DFT results

missing O atom with 2 H atoms added, near the boundary of amorphous HfO₂ on amorphous SiO₂ (a-HfO₂ side of interface 1, d = 2.7 Å) was studied in HISS (remark: one site in one model; includes a wider rearrangement of the stack; a lower structure may be missing; the passivant doesn't stay bonded at the defect; not checked against measurements), where its total binding energy with respect to 2 isolated H atoms (positive = stable), Fermi level at the a-HfO₂ valence band edge equals 11.23 eV.